Calculated properties

1. gaseous ZnBr2, name: zinc dibromide: binary-encounter-Bethe (BEB) theory on G0W0 levels//ωB97X-D3(BJ) (remark: this method missed its lab check) maximum total electron-impact ionization cross section 11.1 Å²
2. gaseous MgH(tBu), name: (tert-butyl)hydridomagnesium: binary-encounter-Bethe (BEB) theory on Hartree-Fock orbitals with an ωB97M-V threshold (remark: this method missed its lab check) maximum total electron-impact ionization cross section 14.7 Å²
3. gaseous GeMeI2, name: diiodo(methyl)germanium: binary-encounter-Bethe (BEB) theory on G0W0 levels//ωB97X-D3(BJ) (remark: this method missed its lab check) maximum total electron-impact ionization cross section 18.4 Å²
4. gaseous SnCl3(OEt), name: trichloro(ethoxo)tin: binary-encounter-Bethe (BEB) theory on Hartree-Fock orbitals with an ωB97M-V threshold (remark: this method missed its lab check) maximum total electron-impact ionization cross section 18.2 Å²
5. gaseous Se(NH2)(NEtMe), name: amido(ethylmethylamido)selenium: binary-encounter-Bethe (BEB) theory on G0W0 levels//ωB97X-D3(BJ) (remark: this method missed its lab check) maximum total electron-impact ionization cross section 19.0 Å²
6. gaseous PbOCl2, name: dichlorooxolead: binary-encounter-Bethe (BEB) theory on G0W0 levels//ωB97X-D3(BJ) (remark: this method missed its lab check; too low, as an outer core shell is left out) maximum total electron-impact ionization cross section 12.0 Å²
7. gaseous SiCl2(NHMe2), name: dichloro(dimethylamine)silicon: binary-encounter-Bethe (BEB) theory on G0W0 levels//ωB97X-D3(BJ) (remark: this method missed its lab check) maximum total electron-impact ionization cross section 19.3 Å²
8. gaseous Ni(CO)(N2), name: carbonyl(dinitrogen)nickel: binary-encounter-Bethe (BEB) theory on G0W0 levels//ωB97X-D3(BJ) (remark: not checked against measurements) maximum total electron-impact ionization cross section 11.2 Å², position of the maximum in the electron ionisation cross-section 103 eV
9. gaseous BMe(NMe2), name: (dimethylamido)(methyl)boron: binary-encounter-Bethe (BEB) theory on G0W0 levels//ωB97X-D3(BJ) (remark: this method missed its lab check) maximum total electron-impact ionization cross section 13.8 Å²
10. gaseous GeH2(PMe3), name: dihydrido(trimethylphosphine)germanium: binary-encounter-Bethe (BEB) theory on Hartree-Fock orbitals with an ωB97M-V threshold (remark: this method missed its lab check) maximum total electron-impact ionization cross section 17.0 Å²
11. gaseous n-C3F7OCF=CF2, name: perfluoro(propyl vinyl ether): binary-encounter-Bethe (BEB) theory on G0W0 levels//ωB97X-D3(BJ) (remark: this method missed its lab check) maximum total electron-impact ionization cross section 20.0 Å²
12. gaseous SbCl3(NH3), name: amminetrichloroantimony: binary-encounter-Bethe (BEB) theory on Hartree-Fock orbitals with an ωB97M-V threshold (remark: this method missed its lab check) maximum total electron-impact ionization cross section 16.4 Å²
13. gaseous ZnO, name: zinc monoxide: binary-encounter-Bethe (BEB) theory on Hartree-Fock orbitals with an ωB97M-V threshold (remark: this method missed its lab check; spin-contaminated) maximum total electron-impact ionization cross section 4.35 Å²
14. gaseous IrCp(C2H4)(CO), name: carbonyl(cyclopentadienyl)(ethylene)iridium: binary-encounter-Bethe (BEB) theory on G0W0 levels//ωB97X-D3(BJ) (remark: not checked against measurements) maximum total electron-impact ionization cross section 28.2 Å², position of the maximum in the electron ionisation cross-section 73 eV
15. gaseous GeH3(NEtMe), name: (ethylmethylamino)germane: binary-encounter-Bethe (BEB) theory on Hartree-Fock orbitals with an ωB97M-V threshold (remark: this method missed its lab check) maximum total electron-impact ionization cross section 14.8 Å²
16. gaseous InH3(NHMe2), name: (dimethylamine)trihydridoindium: binary-encounter-Bethe (BEB) theory on Hartree-Fock orbitals with an ωB97M-V threshold (remark: this method missed its lab check) maximum total electron-impact ionization cross section 13.2 Å²